InAl5AsSb5 (No. 156), under 3 GPa / GGA-PBEsol / lowest optical phonon at the zone centre (negative if imaginary): 28.50 cm⁻¹
MnSnS4 (No. 10), shear strain of +4.5% between the [010] and [001] directions / r²SCAN+rVV10 / net magnetic moment: 0.50 μB per atom